HSE gives a (100) film of HfZrSn2S8 (about 12 Å thick) a theoretical VBM–CBM gap of 1.26 eV.
r²SCAN gives Bi on the Zn site in Ca2ZnSi2O7 (P-421m) (site fraction 1/4) a total spin magnetic moment of the cell of 1 μ_B.
r2SCAN+SOC gives WRh3(10-11) (P63/mmc) (15.9-Å-thick slab) a DOS near E_F (about ±0.2 eV) of 0.877 states/eV per atom.
r2SCAN+D3(BJ) predicts that a 2D sheet of ZrSnSSe3 (Pmn21) (layer number N = 1) (remark: doubtful) has an IP of 6.20 eV.
HSE predicts that K2CuIrH6(11-20) (P-3m1) (8.4-Å-thick slab) has an IP of 4.33 eV.
DFT-LDA predicts that Sb on the Se site (3-fold site) in As2SSe2 (C2/m) (site fraction 1/12) (remark: doubtful: it includes the strain energy of another functional's geometry) has a substitutional energy of 1.00 eV.
r²SCAN predicts that Pd on the Co site in CoPt3 (Pm-3m) (site fraction 1/8) has an a-axis length of 3.878 Å, an average nearest-neighbor distance at the 12-coordinate dopant site of 2.774 Å and a ΔV_atom/V_atom of 0.600 %.
r²SCAN predicts that MgBeSi2As3P (P1) has a bulk elastic modulus of 78 GPa.
GGA-PBEsol gives CaPd2Au4 (I4/mmm) a mean atomic volume of 18.0 Å^3/atom.
WC predicts that Hf3Pd5(110) (P4/mmm) (4.8-Å-thick slab) (remark: doubtful: it includes the strain energy of another functional's geometry) has a surface energy γ of 1.81 J/m^2.
r2SCAN+SOC gives Au2CuSn3(110) (Cmcm) (8.3-Å-thick slab) a DOS near E_F (about ±0.2 eV) of 0.426 states/eV per atom.
HSE predicts that Zn on the Al site in YIrAl4Si2 (P4/mmm) (site fraction 1/16) has a DOS near E_F (about ±0.4 eV) of 0.239 states/eV per atom.
HSE predicts that Ge on the As site in BaCu6As2 (P4/mmm) (site fraction 1/8) has a substitutional energy of 1.10 eV.
rev-vdW-DF2 predicts that Li on the Ti site (12-fold site) in Ti5Se4 (I4/m) (with 10% lithium) has a DOS near E_F (about ±0.4 eV) of 0.741 states/eV per atom.
HSE gives Rb2SbF5 (Cmcm) a theoretical minimum direct energy gap of 6.080 eV.
vdW-DF-cx gives a 2D sheet of InGa5Te3Se3 (Cm) (2 layers thick) a theoretical VBM–CBM gap of 1.40 eV.